{"compound": "TaNbSi3C5", "space_group": "P3m1", "system": "+2% uniaxial strain along [1-100], other dimensions held", "method": "hybrid DFT (HSE06)", "density of states within about 0.2 eV of the Fermi energy [states/eV per atom]": 0.214}
{"compound": "Fe4Pt4Ni", "space_group": "I4/mmm", "method": "DFT (LDA)", "calculated VBM–CBM gap [eV]": 0.00}
{"compound": "Al3Mo2Cu", "space_group": "P4/mmm", "system": "-2% biaxial strain in the (001) plane", "method": "PET-OMAD-S (machine-learned potential)", "atomic volume [Å3/atom]": 14.3}
{"compound": "Pb2ZrTiO6", "space_group": "Pmm2", "method": "r2SCAN+rVV10", "remark": "doubtful", "hole eff. mass (directional harmonic avg.) [mₑ]": 0.537}
{"compound": "Ag3BrI2", "space_group": "Imm2", "method": "PET-OMAD-S (machine-learned potential)", "formation energy [eV atom⁻¹]": -0.32}
{"compound": "CaMnO2", "space_group": "P4/mmm", "method": "TPSS", "remark": "not the ground state", "atomic volume [Å3/atom]": 12.0}
{"compound": "Cd5HgS3Te3", "space_group": "Cm", "system": "-0.8% biaxial strain in the (001) plane", "method": "DFT-PBEsol", "calculated minimum direct band gap [eV]": 0.175}
{"compound": "Au2Ag6Sb", "space_group": "Immm", "method": "DFT-PBEsol", "formation energy [eV atom⁻¹]": 0.00}